Compound	Symmetry	Case	Functional	Remark	Result	lab value
orthorhombic CaMgAsI	Pmm2	-	LDA	-	volume 34.7 Å³ per atom	-
cubic lanthanum aluminium oxide	Pm-3m	-	PBE0@PBE	-	theoretical band gap 5.79 eV	LaAlO3 (perovskite): band gap 5.6 eV (d-state bandgap)
ScNiSb	F-43m	on the lattice of HoNiSb	PBE	-	largest spin moment on one atom 0.000 μB	-
orthorhombic Cu-Mn-Sn compound Cu2MnSn	Ama2	-	PBEsol	not the ground state	longest distance from Cu to its first shell of neighbours 2.932 Å	-
BaCoSO	Cmcm	-	WC	-	net moment 0.75 μB per atom	-
monoclinic HfZr2VN4 (hafnium zirconium vanadium nitride)	C2/m	-	PBEsol	-	density of states within about 0.2 eV of the Fermi level 0.365 states/eV per atom; spin polarisation near the Fermi level -4.62 %; largest spin moment on one atom 1.019 μB	-
monoclinic Sr2CP2Cl2	C2/m	-	PBE	-	transverse speed of sound in a polycrystal 1.782 km/s; elastic Debye temperature 197.9 K	-
TiAuCu2	P4/mmm	-2% biaxial strain in the (001) plane	PBEsol	-	volume 13.9 Å³ per atom	-
orthorhombic PtNi3Si8 (platinum nickel silicide)	Cmmm	-	PBE	-	density of states within about 0.4 eV of the Fermi level 0.294 states/eV per atom	-
cubic NaPbI3 (sodium lead iodide)	Pm-3m	-	PBE	-	volume 51.3 Å³ per atom	-
monoclinic Cd2Sn2GeO8	C2/m	-	PBEsol	doubtful	hole mass (harmonic mean over directions) 1.272 m_e	-
hexagonal lutetium monotelluride	P63/mmc	-	PBEsol	-	density of states within about 0.2 eV of the Fermi level 0.781 states/eV per atom; mean Fermi velocity 4.108 10⁵ m/s; energy relative to the rocksalt structure -55.01 meV/atom	-
rhombohedral Ni-In compound Ni3In2	R-3m	-	PET-OMat-S (machine-learned potential)	-	bulk modulus 108 GPa	-
NbWMo5	Fmm2	-	PET-OMAD-S (machine-learned potential)	-	lowest optical phonon at the zone centre (negative if imaginary) 55.13 cm⁻¹	-
MgS2	P63/mmc	-	LDA	-	theoretical smallest direct gap 0.986 eV	-
tetragonal CoRuSi2 (cobalt ruthenium silicide)	P4mm	-	PBEsol	-	volume 12.0 Å³ per atom	-
hexagonal SbVTe4	P63/mmc	-	PBE+D3(BJ)	-	density of states within about 0.4 eV of the Fermi level 0.699 states/eV per atom; spin polarisation near the Fermi level 38.31 %; largest spin moment on one atom 1.275 μB	-
orthorhombic SeMoO6	Amm2	-	PBE	-	density of states within about 0.2 eV of the Fermi level 0.263 states/eV per atom	-
rhombohedral Sn2C3 (tin carbide)	R3m	-	r2SCAN+rVV10	-	density of states within about 0.2 eV of the Fermi level 0.155 states/eV per atom	-
cubic BaFeO3 (barium iron oxide)	Pm-3m	+0.75% [001]/[110] shear strain	LDA	-	density of states within about 0.2 eV of the Fermi level 0.243 states/eV per atom; spin polarisation near the Fermi level -28.71 %; largest spin moment on one atom 2.694 μB; energy relative to the unstrained cell 0.264 meV/atom; shear stress 0.971 GPa	-
tetragonal MgCdTe2 (magnesium cadmium telluride)	I-42d	-	PBEsol	-	volume 33.8 Å³ per atom	-
cubic Pt-Ag compound PtAg3	Pm-3m	-	PBE	-	bulk modulus 118 GPa	-
MgCoO2	Pmmm	on the lattice of CdCoO2	PBE	doubtful: the gap is so narrow that the bands may be crossed or inverted	theoretical band gap 0.12 eV	-
monoclinic Ge4N4OS	Cm	uniaxial strain ∥ [010]: +2%, transverse dimensions constant	LDA	doubtful	hole mass (harmonic mean over directions) 2.140 m_e	-
rhombohedral In6AlP7 (indium aluminum phosphide)	R3m	-	PET-MAD-S 1.6 (machine-learned potential)	-	shear modulus (Hill average) 31.83 GPa; Young's modulus (Hill average) 82.40 GPa; elastic constant C11 116.4 GPa; elastic constant C12 45.81 GPa; elastic constant C13 37.55 GPa; elastic constant C33 126.6 GPa	-
tetragonal BaSrPb2O6 (barium strontium lead oxide)	P4mm	-	LDA	-	density of states within about 0.2 eV of the Fermi level 0.279 states/eV per atom	-
orthorhombic In-Ga compound In3Ga	Cmmm	under an applied pressure of 2 GPa	PBEsol	-	density of states within about 0.2 eV of the Fermi level 0.425 states/eV per atom	-
ScCu3Al2O6	C2/m	-	PBEsol	-	shear modulus (Hill average) 67.94 GPa; Young's modulus (Hill average) 179.6 GPa	-
tetragonal BaPbZr2O6 (barium lead zirconium oxide)	P4/mmm	-	PBE	-	density 6.922 g/cm³; mean distance to the nearest neighbour 2.275 Å; lattice constant a 4.213 Å; lattice constant c 8.420 Å; mean distance from the Pb site to its 12 nearest neighbours 2.972 Å	-
vacancy-ordered double perovskite cesium chlorostannate	-	under an applied pressure of 0.5 GPa	PBEsol	-	theoretical band gap 2.52 eV	Cs2SnCl6 (vacancy-ordered double perovskite, Fm-3m) at ambient pressure: band gap 3.9 eV
tetragonal Ti2AuCuSi4 (titanium gold copper silicide)	P-4m2	-	PET-MAD-S 1.6 (machine-learned potential)	-	elastic constant C44 84.67 GPa	-
rhombohedral ZnHgSSe	R3m	-	PET-OMat-S (machine-learned potential)	-	volume 25.2 Å³ per atom	-